compound; space group; theory; remark; energy of formation [eV/atom]; measured
As1 I1 Sr2; R-3m; PBEsol; -; -1.54; -
Ba3ZnS4; R-3c; PBEsol; -; -1.81; -
Os2 Pu1 Si2; I4/mmm; PET-OMat-S (machine-learned potential); -; -0.59; -
CdZn3SnO6; R3m; SevenNet-l3i5 (machine-learned potential); -; -1.31; -
Ag3Cd2SbO6; C2/m; HSE06; -; -0.88; -
Cd3 Mg2 Se4 Te1; R3m; r2SCAN+rVV10; -; -0.94; -
CH7P7S4; Pc; HSE06+D3(BJ); doubtful: it includes the strain energy of another functional's geometry; 0.09; -
Sr2ScNbO6; C2/m; r2SCAN; -; -3.47; -
Nb1 Se2 Te4 W2; P3m1; rVV10; -; -0.24; -
Sc2AsSb; R-3m; PET-OMAD-S (machine-learned potential); -; -1.19; -
Mg1 Nb2 S4; Pnnm; SOGGA; -; -1.35; -
ScNi3Si2; P6/mmm; r2SCAN; -; -0.71; -
C7H6N2; P21; r2SCAN+D3(BJ); -; -0.02; -
Cu1 Fe1 Pd1 Pt1; I-4m2; MS2; -; -0.22; -
Ag1 Ga1 S2; R-3m; PET-OMat-S (machine-learned potential); -; -0.33; Ag1 Ga1 S2 (I-42d): formation enthalpy = -302.8 kJ/mol (298 K, EMF)
In1 S7 Sb4; P-3m1; vdW-DF2; doubtful: it includes the strain energy of another functional's geometry; -0.27; -
H6 Pd1 Rb2; Fm-3m; LDA+SOC; -; -0.38; -
Al1 Ir1 O4; I41md; optB88-vdW; doubtful: it includes the strain energy of another functional's geometry; -2.09; -
Ge5 S1 Se3 Te1; I4mm; PBEsol; -; -0.19; -
Al3 As3 In1 N1; P3m1; HSE06; doubtful: it includes the strain energy of another functional's geometry; -0.30; -
Ge4 La4 Si1 Sn1; P4/m; PET-OMat-S (machine-learned potential); -; -0.72; -
Ni2 Pd1 Ti1; P4/mmm; LAK; doubtful: it includes the strain energy of another functional's geometry; -0.33; -
Pt4In3Tl; Fmmm; optPBE-vdW; -; -0.21; -
Pd3 Pt2; I4/mmm; MACE-MPA-0 (machine-learned potential); -; -0.03; -